HfPd5 (Cmmm); MACE-MPA-0 (machine-learned potential); atomic volume: 16.1 Å³ per atom